Computed values

Q: What does r²SCAN give for In4GaN5 [Cmc21]?
A: The shear elastic modulus is 65 GPa and the modulus of elasticity in tension is 170 GPa.

Q: What does r²SCAN give for MnHf3N4 [Pm-3m]?
A: The shear elastic modulus is 169 GPa and the modulus of elasticity in tension is 418 GPa.